DFT results

AuGaGe (P6₃mc) by DFT-r2SCAN → CIE L* 76, CIELAB red-green coordinate a* -2, CIELAB b* -7, CIE 1976 a,b chroma 8
YScAl (Cmcm) by DFT-r2SCAN → CIE L* 78, CIELAB red-green coordinate a* 0.00, CIELAB b* 0.00, CIE 1976 a,b chroma 0.00
ScPd4CuGa2 (P4/mmm) by DFT-r2SCAN → CIE L* 74, CIELAB red-green coordinate a* -2, CIELAB b* -1, CIE 1976 a,b chroma 2
MnPtAu₂ (P4/mmm) by DFT-r2SCAN → CIE L* 83, CIELAB red-green coordinate a* 2, CIELAB b* 0.00, CIE 1976 a,b chroma 2
Pd7GeSb2 (I4/mmm) by DFT-r2SCAN → CIE L* 83, CIELAB red-green coordinate a* -1, CIELAB b* 6, CIE 1976 a,b chroma 6
Dy₁₂Re₅C₁₅ (P-62m) by DFT-r2SCAN → CIE L* 71, CIELAB red-green coordinate a* 0.00, CIELAB b* 0.00, CIE 1976 a,b chroma 0.00
Rb2Au3Tl (Pmma) by DFT-r2SCAN → CIE L* 78, CIELAB red-green coordinate a* 0.00, CIELAB b* 3, CIE 1976 a,b chroma 3
Zr₂Pt₂Cu₂InAl (P-4m2) by DFT-r2SCAN → CIE L* 72, CIELAB red-green coordinate a* 2, CIELAB b* -1, CIE 1976 a,b chroma 3